With PET-OMat-S (machine-learned potential), we obtain for a neutral vacancy (V_Ti) in cubic Ti (titanium) (No. 225) (27-atom cell, from the pure elements) a formation enthalpy of 1.6 eV. Measurements on Ti (P63/mmc) find a vacancy formation energy of 1.27 eV.

Calculations on orthorhombic Ni₃CoSi₂ (No. 26) with r²SCAN yield an average DOS within approximately ±0.4 eV of the Fermi level of 0.488 states/eV per atom.